Simulation summary

With HSE06@PBE, we obtain for GeSi5C6 (space group P31m) a calculated energy band gap of 3.3 eV. With r²SCAN, we obtain for GaIn2Sb3 (space group P3m1) (+4.5% biaxial strain in the (10-10) plane) a calculated energy band gap of 0.0 eV. Calculations on ordered Cd0.875Hg0.125Se (space group Cm) with GLLB-SC yield a calculated energy band gap of 1.2 eV. Calculations on RuCo2Si (space group Fm-3m) with PBEsol yield a calculated energy band gap of 0.0 eV. Experiment gives unstrained PdSe (P42/m) a band gap of 0.2 eV (thermal gap). Calculations on PdSe (space group P42/m) (+2% uniaxial strain along [100]) with LDA yield a calculated energy band gap of 0.0 eV. With PBEsol, we obtain for a two-dimensional structure of GaIn3Se3S (-1.5% biaxial strain in its plane) a calculated energy band gap of 1.6 eV. Calculations on Ge2SbScTe5 (space group P3m1) with HSEsol yield a calculated energy band gap of 0.6 eV. With r²SCAN, we obtain for Ti2HfMoSi4 (space group Pmm2) a calculated energy band gap of 0.0 eV. With r²SCAN, we obtain for TaTiC2 (space group Pmm2) a calculated energy band gap of 0.0 eV. Calculations on YLuO3 (space group P3m1) (+2% biaxial strain in the (11-20) plane) with mBJ yield a calculated energy band gap of 5.9 eV. With HSEsol, we obtain for a two-dimensional structure of Cd2PCl (+2.4% uniaxial strain in its plane, at right angles to a shortest lattice vector, other dimensions held) a calculated energy band gap of 0.7 eV. Calculations on Ti3CN2 (space group P-3m1) (+1.5% shear strain between [0001] and [11-20]) with PBE yield a calculated energy band gap of 0.0 eV. With MS2, we obtain for HfTiVN3 (space group P3m1) a calculated energy band gap of 0.0 eV. Calculations on Cu2AsCl (space group P-6m2) (at 8 GPa) with PBE+D3 yield a calculated energy band gap of 0.0 eV. With HSE06@PBE, we obtain for ordered W0.25Mo0.75Te2 (space group Pmm2) (+2% uniaxial strain along [001]) a calculated energy band gap of 1.1 eV. With GFN1-xTB (tight binding), we obtain for NbWSe4 (space group P-3m1) a calculated energy band gap of 0.0 eV. In experiments on unstrained Cu3Pt (disordered fcc (A1), Fm-3m), the band gap is 0 eV (metallic, no gap). Calculations on Cu3Pt (space group C2/m) (-0.75% biaxial strain in the (100) plane) with PBEsol yield a calculated energy band gap of 0.0 eV. In experiments on CaB6 (Pm-3m), the band gap is 1.0 eV (at X point, approximate, ARPES). With PBE, we obtain for CaB6 (space group Pm-3m) a calculated energy band gap of 0.0 eV. Calculations on Pb2ZrTiO6 (space group P4mm) with PBEsol yield a calculated energy band gap of 2.3 eV. Calculations on Mo2W2Se5Te3 (space group P3m1) with HSE06@PBE yield a calculated energy band gap of 0.7 eV. Calculations on a sheet of CaZnCl4 with PBE yield a calculated energy band gap of 4.3 eV. Calculations on LuSc2LaO6 (space group R3) with PBE yield a calculated energy band gap of 4.4 eV. With r²SCAN, we obtain for NiCoSi2 (space group P4/mmm) a calculated energy band gap of 0.0 eV. Calculations on Rb2S (space group P6_3/mmc) (on the lattice of K2S) with LDA yield a calculated energy band gap of 2.7 eV.